First-principles data

Task: estimate the PET-OMat-S (machine-learned potential) result for Cs₂Mg₃SiAs₄ (space group C222, #21).
Answer: average volume per atom 29.3 Å³/atom

Q: What does HSE06 give for ordered Sc₀.₅Ga₀.₅N (space group R3̄m, #166)?
A: The theoretical energy gap is 2.66 eV.